Calculated properties

Ag2CuSbS4 in I-42m by r2SCAN meta-GGA => ρ_calc 4.91 g/cm^3, energy above the convex hull of competing phases 34 meV per atom, cohesive energy of the solid 3.19 eV per atom